At the r²SCAN+rVV10 level, a (001) slab of triclinic Mn$_{3}$Sb$_{4}$(N$_{2}$H$_{4}$)$_{2}$(OH)$_{2}$S$_{8}$ (P-1) (terminated by Sb over S, S, Sb and S) shows a moment within spheres of topmost atoms (Mn) of 4.08 μB.
According to r2SCAN meta-GGA, the (101) surface of MnAu2 (I4/mmm) (ending in Au over Mn) has a moment within spheres of topmost atoms (Mn) of 4.28 μB.
At the r2SCAN meta-GGA level, the (11-20) surface of La3FeSiS7 (P63) (ending in La over La and S) shows a moment within spheres of topmost atoms (Fe) of 2.94 μB.
At the r²SCAN+U level, the (01-12) surface of Cs2KVF6 (R-3m) (ending in half a plane of Cs over F) shows a moment within spheres of topmost atoms (V) of 1.51 μB.
According to r2SCAN meta-GGA, a (102) slab of tetragonal Hf$_{2}$MnCo (P4/mmm) (terminated by Hf$_{2}$MnCo over Hf$_{2}$MnCo) has a moment within spheres of topmost atoms (Mn) of 3.89 μB and a moment within spheres of topmost atoms (Co) of 0.61 μB.
According to r2SCAN meta-GGA, the (311) surface of Gd2ZnO4 (C2/m) (ending in Gd2ZnO over 3 O) has a moment within spheres of topmost atoms (Gd) of 6.81 μB.
According to r2SCAN meta-GGA, a (001) slab of tetragonal Sc$_{2}$Cr$_{3}$Si$_{4}$ (P4$_{1}$2$_{1}$2) (terminated by half a plane of Cr over Sc) has a moment within spheres of topmost atoms (Cr) of 3.50 μB.
At the r2SCAN meta-GGA level, the (01-12) surface of NiCu (R-3m) (ending in 0.5 Cu (out of NiCu) over NiCu0.5 (out of NiCu) and NiCu) shows a moment within spheres of topmost atoms (Ni) of 0.82 μB.
At the r2SCAN meta-GGA level, a (10-10) slab of hexagonal Sr$_{3}$MnN$_{3}$ (P6$_{3}$/m) (terminated by Sr over N and Sr) shows a moment within spheres of topmost atoms (Mn) of 0.84 μB.
According to r2SCAN meta-GGA, the (010) surface of NaNd2IrO6 (P21/c) (ending in O over O) (remark: 4f moments left out) has a moment within spheres of topmost atoms (Ir) of 0.75 μB.
According to r²SCAN+U, the (111) surface of CuCoF4 (Cmmm) (ending in 2 F over CuCo) has a moment within spheres of topmost atoms (Co) of 2.56 μB and a moment within spheres of topmost atoms (Cu) of 0.75 μB.
At the r²SCAN+U level, a (100) slab of monoclinic BaMnB$_{2}$O$_{5}$ (P2$_{1}$/c) (terminated by O over Ba) shows a moment within spheres of topmost atoms (Mn) of 4.11 μB.
At the r2SCAN meta-GGA level, a (100) slab of cubic NbCoRuZn (F-43m) (terminated by half a plane of CoRu over NbZn) shows a moment within spheres of topmost atoms (Co) of 1.76 μB.
At the r2SCAN meta-GGA level, a (110) slab of inverse Heusler Fe$_{2}$CoGe (terminated by Fe$_{2}$CoGe over Fe$_{2}$CoGe) shows a moment within spheres of topmost atoms (Fe) of 2.90 μB and a moment within spheres of topmost atoms (Co) of 1.59 μB.
According to r²SCAN+U, a (210) slab of orthorhombic MgW$_{2}$O$_{6}$ (Pmn2$_{1}$) (terminated by O over O and W$_{2}$O) has a moment within spheres of topmost atoms (W) of 0.34 μB.
According to r2SCAN meta-GGA, a (310) slab of tetragonal Mn$_{2}$Ga$_{5}$ (P4/mbm) (terminated by Ga over Mn) has a moment within spheres of topmost atoms (Mn) of 3.72 μB.
At the r2SCAN meta-GGA level, the (110) surface of NaNpO2(CO3) (Pmn21) (ending in Na over O) shows a moment within spheres of topmost atoms (Np) of 1.52 μB.
At the r2SCAN meta-GGA level, a (101) slab of ThCr2Si2-type SrCo$_{2}$P$_{2}$ (terminated by half a plane of Sr over Co) shows a moment within spheres of topmost atoms (Co) of 1.14 μB.
According to r2SCAN meta-GGA, a (100) slab of orthorhombic MnIr$_{6}$Al$_{5}$ (Cmmm) (terminated by MnIr$_{6}$Al$_{5}$ over MnIr$_{6}$Al$_{5}$) has a moment within spheres of topmost atoms (Mn) of 4.03 μB.
At the r²SCAN+U level, a (110) slab of pyrochlore Mn$_{2}$Sc$_{2}$O$_{7}$ (terminated by half a plane of O over half a plane of MnSc, half a plane of O and MnScO$_{3}$) shows a moment within spheres of topmost atoms (Mn) of 2.58 μB.
According to r2SCAN meta-GGA, a (101) slab of tetragonal BaLa$_{2}$FeS$_{5}$ (I4/mcm) (terminated by half a plane of S over La) has a moment within spheres of topmost atoms (Fe) of 3.35 μB.
According to r²SCAN+U, a (001) slab of monoclinic TaVO$_{4}$ (P2/c) (terminated by 2 O over TaV) has a moment within spheres of topmost atoms (V) of 1.48 μB.
At the r2SCAN meta-GGA level, a (100) slab of cubic Cu$_{2}$MnIn (Fm-3m) (terminated by half a plane of Cu over MnIn) shows a moment within spheres of topmost atoms (Mn) of 3.98 μB.
According to r2SCAN meta-GGA, a (100) slab of orthorhombic VCoP (Pnma) (terminated by V over Co) has a moment within spheres of topmost atoms (V) of 1.87 μB.
According to r²SCAN+U, a (100) slab of orthorhombic MgMo$_{2}$O$_{5}$ (Cmcm) (terminated by half a plane of MgMo$_{2}$O$_{5}$ over MgMo$_{2}$O$_{5}$) has a moment within spheres of topmost atoms (Mo) of 0.98 μB.
At the r2SCAN meta-GGA level, a (100) slab of orthorhombic ScMn$_{2}$BC (Cmcm) (terminated by ScMn$_{2}$BC over ScMn$_{2}$BC) shows a moment within spheres of topmost atoms (Mn) of 2.37 μB.
According to r2SCAN meta-GGA, a (112) slab of tetragonal Ca$_{2}$MnPt$_{3}$Ge$_{4}$ (P-4m2) (terminated by PtGe over Ca$_{2}$MnPtGe$_{2}$) has a moment within spheres of topmost atoms (Mn) of 3.85 μB.
At the r²SCAN+U level, the (110) surface of KMnHP3O10 (C2/c) (ending in half a plane of MnH over K) shows a moment within spheres of topmost atoms (Mn) of 3.92 μB.
At the r2SCAN meta-GGA level, the (30-1) surface of CuMg9O10 (C2/m) (ending in CuMg9O10 over CuMg9O10) shows a moment within spheres of topmost atoms (Cu) of 0.67 μB.
At the r2SCAN meta-GGA level, the (011̄5) Fe₂O₄Tm surface (R3̄m) (terminated by Fe over O, O and Tm) (remark: 4f moments left out) shows a moment within spheres of topmost atoms (Fe) of 3.19 μB.
According to r2SCAN meta-GGA, a (100) slab of MnP-type RuAs (terminated by half a plane of Ru over As) has a moment within spheres of topmost atoms (Ru) of 0.27 μB.
According to r2SCAN meta-GGA, a (10-11) slab of rhombohedral Ti$_{4}$CrC$_{5}$ (R-3m) (terminated by half a plane of Ti over half a plane of C, Ti, C, half a plane of Ti and C) has a moment within spheres of topmost atoms (Cr) of 1.04 μB.